monoclinic V3O7(100) (space group C2/c) by r²SCAN+U => cation-site CO adsorption energy -0.50 eV